DFT results

Crystal	Space group	System	Method	Result
MnFePt2Ni2	P1, #1	cobalt on the nickel site (CoNi), 1 out of 8	PBEsol	density of states within about 0.4 eV of the Fermi level 1.324 states/eV per atom; spin polarisation near the Fermi level -4.33 %; net spin moment of the cell 2.447 μB; largest spin moment on one atom 2.908 μB
YScCu	P31m, #157	neutral scandium vacancy (VSc), 27-atom simulation cell	r²SCAN+D3(BJ)	density of states within about 0.4 eV of the Fermi level 0.830 states/eV per atom